Simulation summary

monoclinic K₂Ti₂O₅ (C2/m), (010) slab, 3.8 Å slab | HSE06 hybrid DFT | computed E_g 4.86 eV
tetragonal CaPtSiGe₂ (I4mm), (100) slab, 8.7 Å slab | HSE06 hybrid DFT | computed E_g 0.00 eV